GGA-PBEsol run on Co (space group P63/mmc), (3-1-20) surface, unreconstructed, terrace ending in a close pair of planes, vicinal to (10-10), second lowest-energy edge termination in PBEsol, whose least coordinated atom is Co with 5 neighbours (remark: not checked against measurements) finished: work function Φ = 4.35 eV; vs observed: Co (phase not stated): work function 5 eV (clean surface in vacuum)